First-principles data

## otherwise hydrogen-terminated Si(001)-2×1 surface, reaction SiH2Br2(g) → SiH2Br* + Br* (dissociative adsorption) at the two atoms of one dimer (bare Si and bare Si), A_cell = 2.36 nm²
transition-state theory on rev-vdW-DF2//r2SCAN+rVV10 results
remark: r2SCAN+rVV10 missed its lab check on barriers
log10 reaction rate (s⁻¹ per free site, from the gas, 1 Torr, 400 °C): 4.0
log10 reaction rate (s⁻¹ per free site, from the gas, 1 Torr, 600 °C): 3.3
log10 reaction rate (s⁻¹ per free site, from the gas, 1 Torr, 800 °C): 2.9
log10 reaction rate (s⁻¹ per free site, from the gas, 1 Torr, 1000 °C): 2.7